{"compound": "rhombohedral In2B2P3As", "space_group": "R3m", "method": "LDA", "formation energy from the elements [eV per atom]": 0.16}
{"compound": "trigonal Sn2GeC9", "space_group": "P3m1", "method": "rMS-RPBEl", "formation energy from the elements [eV per atom]": 0.91}
{"compound": "BaAgGa3", "space_group": "I4mm", "method": "BLYP", "formation energy from the elements [eV per atom]": -0.39}
{"compound": "hexagonal Hf4AlPC2", "space_group": "P-6m2", "method": "r²SCAN+SOC", "formation energy from the elements [eV per atom]": -1.01}
{"compound": "orthorhombic CaCu2In", "space_group": "Pmma", "method": "HSE06", "formation energy from the elements [eV per atom]": -0.26}
{"compound": "cubic SrGeF6", "space_group": "Fm-3m", "method": "TM", "formation energy from the elements [eV per atom]": -3.10}
{"compound": "W6IrNi", "space_group": "Pm-3", "method": "SCAN", "formation energy from the elements [eV per atom]": 0.03}
{"compound": "rhombohedral SrSb2Sc2O7", "space_group": "R32", "method": "r2SCAN", "formation energy from the elements [eV per atom]": -2.61}